First-principles data

Cd$_2$AsCl$_2$ (#14); DFT-r2SCAN; crystal density: 4.71 g/cm^3; E$_{hull}$ (compound itself excluded from the hull): 3 meV atom⁻¹; cohesive energy E$_c$: 2.42 eV atom⁻¹
ScInS$_3$ (#141); DFT-r2SCAN; calculated band-gap energy: 1.83 eV